DFT results

According to HSE06 hybrid DFT, a 2D slab of CoAuF6 (P-1) (number of layers: 1) has a calculated band gap of 3.5 eV.
According to DFT-LDA, TaSiTe (P4/nmm) has a calculated band gap of 0.0 eV.
According to rev-vdW-DF2, AuCaAs (P-6m2) has a calculated band gap of 0.0 eV.
At the r2SCAN meta-GGA level, Cu5Co3 (R-3m) shows a calculated band gap of 0.0 eV.